First-principles data

r2SCAN run on Ga2Co3Fe in #123 finished: density = 8.86 g/cm³, energy above competing phases = 25 meV/atom, cohesive energy = 4.28 eV/atom, states at Fermi level = 0.33 per eV per atom
r2SCAN run on SnTi8O in #20 finished: formation energy = -0.7 eV/atom
r2SCAN run on OsFeO4 in #12 finished: calculated band gap = 0.3 eV
r²SCAN+rVV10 run on KSc5Hf2Se12 in C2/m finished: volume = 27 Å³/atom
r²SCAN+rVV10 run on NaSn6Ge24MoTe32(010) in #8 (remark: perhaps lowered by a distortion) finished: surface energy = 0.5 J/m2
r²SCAN+rVV10 run on AgSr3AsTe2 in #194 finished: bulk modulus = 45 GPa
r2SCAN run on Sn8Mg16Ge8AsN31(001) in #1 finished: surface energy = 1.6 J/m2
r2SCAN run on Zr2NiN3 in #11 finished: density = 6.01 g/cm³, energy above competing phases = 77 meV/atom, cohesive energy = 6.40 eV/atom